Calculated properties

- barium vanadium oxide (Ba3V4O12) in Cmm2: r2SCANh volume 13.2 Å³ per atom
- Ca3Cu3ZnGa in Cmc21: r2SCAN formation energy -0.24 eV per atom
- WMoNi2Si2 in Cmc21: r2SCAN bulk modulus 279 GPa
- rubidium praseodymium oxide (RbPrO2) in R-3m: r2SCAN (remark: 4f moments left out) net magnetic moment 0.00 μB per atom
- indium niobium sulfide (InNbS2) in P-6m2: r2SCAN+rVV10 formation energy -1.02 eV per atom
- cesium magnesium germanide (Cs2MgGe4) in F-43m, temperature: 300, doping: 20: r2SCAN's bands with HSE06's correction to the gap (with spin-orbit coupling) computed band gap with spin-orbit coupling, negative for an overlap 1.67 eV
- beryllium aluminum vanadium oxide (Be2AlVO6) in P-1: r2SCAN+U bulk modulus 190 GPa
- ZnCoO(PO4) in C2/c: r2SCAN+U spin polarisation of a current along its best direction 0.0 %, largest altermagnetic splitting 0.00 eV, mean altermagnetic splitting 0.000 eV, lead of the best altermagnetic order over the best other -2.7 meV per magnetic atom
- cubic potassium cesium antimonide: r2SCAN formation energy -0.57 eV per atom
- strontium iron zirconium oxide (Sr4Fe3ZrO12) in R-3: PBEsol+U static dielectric constant 45.9
- Nd-Mg-Ni compound NdMgNi4 in F-43m: PBE (remark: 4f moments left out) net magnetic moment 0.00 μB per atom
- Fe6Mn4O12Se in I-43m: r2SCAN+U volume 15.7 Å³ per atom
- sodium cobalt phosphate (NaCoPO4) in Aem2: PBE computed least direct gap 1.16 eV
- barium chromium sulfide (Ba3CrS5) in I4/mcm: PBE net magnetic moment 0.00 μB per atom
- chromium vanadium oxide (Cr2VO6) in P21: HSE06 band gap by HSE06 0.73 eV
- potassium barium manganese arsenide (KBaMn4As4) in P4/mmm: r2SCAN density 5.01 g/cm³, energy above competing phases 6 meV/atom, cohesive energy 3.53 eV/atom, states at Fermi level 0.28 per eV per atom